r²SCAN run on BaIrAl₉ (0001) in P6₃/mmc, #194, terminated by BaIrAl₃ over 3 Al finished: work function = 3.8 eV
r2SCAN+rVV10 run on NaBr·2H₂O in P2₁/c, #14 finished: energy cost of exfoliation per unit area (ΔE_exf) = 28.5 meV/Å², energy per atom required to isolate a layer from the bulk = 61 meV per atom, rigid-layer exfoliation energy = 37.8 meV/Å², single-layer ionisation potential = 6.16 eV
r2SCAN+U run on WOF3 in P212121, (101) surface, ending in F over half a plane of F, F, F and W finished: surface energy γ = 0.3 J/m^2
r2SCAN with HSE06 band edges run on CuPdSbS3 in P212121, Sb vacancy, in the growth that favours it most (remark: further charges may be stable) finished: defect formation energy with E_F halfway between the VBM and CBM = 1.52 eV
HSE06 run on kawazulite (Bi₂Te₂Se), interstitial H finished: (+/0) level relative to the valence band maximum = 0.71 eV, (+/0) level's depth below the conduction band minimum = 0.00 eV
r2SCAN on a learned potential's paths run on BaCuScS₃ in Cmcm, #63, Cu diffusion via vacancies, ion charge: 1, path: the easiest finished: migration barrier = 2.05 eV
r²SCAN run on C15 NbCr₂ (111) in Fd3̄m, #227, terminated by a half-occupied layer of Cr over Nb finished: Δz of surface Cr (positive away from the slab center) = -0.34 Å
r²SCAN run on BaPt₄Si₄ (100) in I4/m, #87, terminated by 2 Si over Pt finished: work function = 4.8 eV